{"compound": "tetragonal CaMgMo2O8", "space_group": "P422, no. 89", "method": "PBEsol", "maximum zone-centre vibrational frequency of the computational cell [1/cm]": 853.3}
{"compound": "orthorhombic Cd2RhYZn2", "space_group": "Imm2, no. 44", "method": "PBEsol", "maximum zone-centre vibrational frequency of the computational cell [1/cm]": 289.5}